DFT results

tungstenite (WS2) (P6_3/mmc), vacancy–H complex (V(W)–H(i)), 2H polytype, at the measured lattice, charge -2, Cs symmetry, local vibrational mode: the highest of 3, mainly a stretch of S-H
functional: r²SCAN
share of the mode's kinetic energy (on the defect's H): 0.97
share of the mode's kinetic energy (on an S 1.35 Å from the defect's H): 0.03
angle of the motion from the c axis (for the defect's H): 42 degrees

diamond-cubic Ge (Fd-3m), Al–F complex (Al(Ge)–F(i)), at the measured lattice, charge 0, C1 but nearly Cs symmetry, local vibrational mode: the 2nd highest of 4, an asymmetric Ge-Al-Ge stretch
functional: r²SCAN
remark: the cell may be too small
share of the mode's kinetic energy (on the defect's Al): 0.71
share of the mode's kinetic energy (on a Ge 2.41 Å from the defect's Al, the highest in share of 3 such): 0.10
share of the mode's kinetic energy (on the defect's F): 0.07
share of the mode's kinetic energy (on a Ge 2.41 Å from the defect's Al, the 2nd highest in share of 3 such): 0.04
share of the mode's kinetic energy (on a Ge 2.41 Å from the defect's Al, the 3rd highest in share of 3 such): 0.04
share of the mode's kinetic energy (on a Ge 1.91 Å from the defect's F): 0.03

w-AlN, Hf–H complex (Hf(Al)–H(i)), charge 0, Cs symmetry, local vibrational mode: the 2nd highest of 3
functional: r²SCAN
share of the mode's kinetic energy (on the defect's H): 0.96
angle of the motion from the c axis (for the defect's H): 90 degrees

theta-Al2O3, Hf–H complex (Hf(Al)–H(i)), charge -1, Cs symmetry, local vibrational mode: the highest of 3
functional: r²SCAN
share of the mode's kinetic energy (on the defect's H): 0.97

hexagonal GaN, B–Be complex (B(Ga)–Be(i)), charge +2, Cs symmetry, local vibrational mode: the 11th highest of 13, in a phonon gap
functional: r²SCAN
share of the mode's kinetic energy (on the defect's B): 0.32
share of the mode's kinetic energy (on an N 1.46 Å from the defect's B): 0.13
share of the mode's kinetic energy (on an N 1.56 Å from the defect's B): 0.13
share of the mode's kinetic energy (on an N 1.55 Å from the defect's B): 0.11
share of the mode's kinetic energy (on the defect's Be): 0.06
share of the mode's kinetic energy (on an N 1.80 Å from the defect's Be): 0.06

C-type Y2O3, N–vacancy complex (N(O)–V(Y)), charge +4, C1 symmetry, local vibrational mode: the 3rd highest of 6, mostly of atoms other than the defect's N
functional: r²SCAN
share of the mode's kinetic energy (on an O 1.27 Å from the defect's N): 0.36
share of the mode's kinetic energy (on an O 1.26 Å from the defect's N): 0.34
share of the mode's kinetic energy (on an O 1.24 Å from the defect's N): 0.29

2H-MoS2 (P6_3/mmc), C–W complex (C(S)–W(Mo)), 2H polytype, at the measured lattice, charge -1, Cs symmetry, local vibrational mode: the highest of 3, mainly a stretch of W-C
functional: r²SCAN
share of the mode's kinetic energy (on the defect's C): 0.95
share of the mode's kinetic energy (on a W 2.04 Å from the defect's C): 0.02
angle of the motion from the c axis (for the defect's C): 65 degrees

bixbyite In2O3 (Ia-3), Hf–O complex (Hf(In)–O(i)), charge -1, C1 symmetry, local vibrational mode: the 4th highest of 5, mostly of atoms other than the defect's O
functional: r²SCAN
remark: may lie within the host's longitudinal optical band
share of the mode's kinetic energy (on an O 2.55 Å from the defect's O): 0.04
share of the mode's kinetic energy (on an O 2.66 Å from the defect's O): 0.03